{"formula": "trigonal Ba2AlSn2F11", "sg": "P32, #145", "xc": "r2SCAN", "volume [Å³/atom]": 16.9}
{"formula": "orthorhombic Sc5Ir6In", "sg": "Immm, #71", "xc": "r2SCAN", "volume [Å³/atom]": 16.5}
{"formula": "orthorhombic Ba3VS5", "sg": "Pnma, #62", "xc": "r²SCAN+rVV10", "volume [Å³/atom]": 27.4}
{"formula": "orthorhombic Sc2Pt4AlSi", "sg": "Amm2, #38", "xc": "r2SCAN", "volume [Å³/atom]": 16.1}
{"formula": "cubic Ba4AgTi3O12", "sg": "Im-3m, #229", "xc": "r2SCAN", "volume [Å³/atom]": 13.1}
{"formula": "Na2TlPuI6", "sg": "R3", "xc": "r²SCAN+rVV10", "volume [Å³/atom]": 40.9}
{"formula": "tetragonal Ni4AgZn5", "sg": "P4/mmm, #123", "xc": "r2SCAN", "volume [Å³/atom]": 12.4}
{"formula": "rhombohedral Ce3Cm5N8", "sg": "R-3m, #166", "xc": "r2SCAN", "volume [Å³/atom]": 16.1}
{"formula": "tetragonal Cs2KSnBr6", "sg": "I4/m, #87", "xc": "r²SCAN+rVV10", "volume [Å³/atom]": 38.4}
{"formula": "monoclinic Fe2Sb3Te", "sg": "Pm, #6", "xc": "r2SCAN", "volume [Å³/atom]": 21.1}
{"formula": "cubic Ni2CuGa", "sg": "Fm-3m, #225", "xc": "r2SCAN", "volume [Å³/atom]": 11.3}
{"formula": "tetragonal TaPd4Zn5", "sg": "P4/mmm, #123", "xc": "r2SCAN", "volume [Å³/atom]": 14.3}
{"formula": "Ti4VRu3", "sg": "Pmmm", "xc": "r2SCAN", "volume [Å³/atom]": 14.7}
{"formula": "orthorhombic La2MgAlSe5", "sg": "Cmc21, #36", "xc": "r²SCAN+rVV10", "volume [Å³/atom]": 24.5}
{"formula": "rhombohedral In3O3(PO4)", "sg": "R3m, #160", "xc": "r2SCAN", "volume [Å³/atom]": 13.9}
{"formula": "Th3AsN3", "sg": "R-3", "xc": "r2SCAN", "volume [Å³/atom]": 21.8}